First-principles data

We ran r2SCAN with the coupling to phonons on WH$_2$ (#225) and found that its electronic heat capacity coefficient γ$_{el}$ (r2SCAN functional) is 4.86 mJ/(mol K²).
When RbCu$_2$TaTe$_4$ (#40) is calculated with r2SCAN+rVV10, the K$_0$ is 23 GPa.
We ran r2SCAN on Ta4NiSi (P4/mcc) and found that its calculated band gap is 0.00 eV.
When beta-hafnium nitride bromide (#166) is calculated with r2SCAN+D4, the ρ$_{calc}$ is 8.12 g cm⁻³ and the energy above the lowest-energy combination of other phases is -153 meV atom⁻¹.
When L12 scandium trialuminide is calculated with r2SCAN, the magnetic moment is 0.00 μ_B/atom.
When Cs2GeF6 (Fm-3m) is calculated with r2SCAN, the high-frequency dielectric constant is 2.02, the lowest optical phonon frequency at Γ is 64 1/cm and the maximum zone-center phonon frequency with LO-TO splitting is 618 1/cm.
When La$_3$Ga (#194) is calculated with PBE, the ρ$_{calc}$ is 6.68 g cm⁻³, the energy above the lowest-energy combination of other phases is 36 meV atom⁻¹, the cohesive energy is 4.11 eV/atom and the DOS at E$_F$ is 1.32 per eV per atom.
We ran r2SCAN on SmPtSi(110) (#109) and found that its surface energy per unit area is 1.36 J/m².
When TiIn (P4/mmm) is calculated with PBEsol, the Allen–Dynes logarithmic average frequency is 19.0 meV and the λ$_{ep}$⟨(ħω)²⟩ is 116 meV².
When KLiSe (#129) is calculated with r2SCAN, the κ$_L$,max/κ$_L$,min at room temperature (r2SCAN, BTE) is 2.01, the lowest principal lattice thermal conductivity at room temperature from the phonon Boltzmann equation with r2SCAN force constants is 2.29 W/m-K, the mean phonon Γ/ω at room temperature (r2SCAN BTE) is 1.9 %, the lattice contribution to the thermal conductivity at room temperature, maximized over direction (Boltzmann equation, r2SCAN functional) is 4.59 W/m-K, the κ-weighted median phonon MFP (r2SCAN, BTE, 300 K) is 15.0 nm and the direction-averaged phonon thermal conductivity of the isotopically pure crystal at room temperature from the Boltzmann transport equation with r2SCAN is 4.01 W/m-K.
We ran PBEsol on ScAu$_2$Al (#225) and found that its αK_T (PBEsol, 300 K) is 6.28 MPa/K.
When barium yttrium niobate (#87) is calculated with r2SCAN, the ρ$_{calc}$ is 6.08 g cm⁻³, the energy above the lowest-energy combination of other phases is -70 meV atom⁻¹ and the cohesive energy is 6.55 eV/atom. Measurements on Ba2YNbO6 (Fm-3m) find a density of 6.11 g/cm³.